First-principles data

According to LAK on r2SCAN geometries, a Zn atom (bonded to 3 O and 1 H; to 4 O without the defect; 1.72 Å from the defect) at an O vacancy holding one H (charge -1; as H on metal; the missing O was bonded to 2 Ga and 1 Zn; nearest metals Ga at 1.4 Å, Ga at 1.6 Å, Zn at 1.7 Å, Zn at 3.2 Å and Zn at 3.3 Å) in amorphous oxide of Ga and Zn in the atomic ratio 1:5 (remark: such values missed their lab check; a learned potential made the glass; it may ionize in a larger cell; metals trap two of the electrons, and in HSE06 such forms are almost never as stable as charge +1) has a zinc-67 quadrupolar coupling C_Q of 21.7 MHz.
According to HSE06 on r2SCAN geometries, a Zn atom (bonded to 4 O; 2.42 Å from the defect) at interstitial H (charge -1; as a hydroxyl; nearest metals Zn at 2.2 Å, Zn at 2.3 Å, Zn at 2.4 Å, Zn at 2.4 Å and Zn at 2.5 Å) in amorphous oxide of In and Zn in the atomic ratio 1:5 (remark: such values missed their lab check; a learned potential made the glass; metals trap two of the electrons, and in HSE06 such forms are almost never as stable as charge +1; includes a lasting rearrangement of the glass; the sign means little, as η is near 1) has a zinc-67 quadrupolar coupling C_Q of 9.3 MHz.